crystal	symmetry	functional	calculated direct QP gap (G₀W₀+SOC) [eV]	calculated minimum direct gap minus fundamental gap from G0W0 with spin-orbit coupling [eV]
zinc-blende Ge0.5Si0.5	-	G₀W₀@r2SCAN (with r2SCAN's spin-orbit coupling added)	2.56	1.36
Ag1 Al1 In4 Se8	#111	G₀W₀@r2SCAN (with r2SCAN's spin-orbit coupling added)	1.62	0.07
Bi2 S2 Se1	#62	G₀W₀@r2SCAN (with r2SCAN's spin-orbit coupling added)	1.25	0.00
Bi2 La4 O9	#1	G₀W₀@r2SCAN (with r2SCAN's spin-orbit coupling added)	4.20	0.18
Na3PtIn3O8	R-3m	G₀W₀@r2SCAN (with r2SCAN's spin-orbit coupling added)	3.83	0.00
As1 N9	#14	G₀W₀@r2SCAN (with r2SCAN's spin-orbit coupling added)	5.85	0.06
Ir1 O6 Y3	#148	G₀W₀@r2SCAN (with r2SCAN's spin-orbit coupling added)	3.85	0.00
Ba6 H1 O1 Rb2 Sb5	#140	G₀W₀@r2SCAN (with r2SCAN's spin-orbit coupling added)	1.95	0.11
Zr3WN6	Ibca	G₀W₀@r2SCAN (with r2SCAN's spin-orbit coupling added)	1.43	0.03
alacranite (As8S9)	P2/c	G₀W₀@r2SCAN (with r2SCAN's spin-orbit coupling added)	2.84	0.00
Ca3 Ga3 N5	#2	G₀W₀@r2SCAN (with r2SCAN's spin-orbit coupling added)	3.14	0.00
Ag2 Hg1 S3 Se1 Si1	#8	G₀W₀@r2SCAN (with r2SCAN's spin-orbit coupling added)	1.65	0.17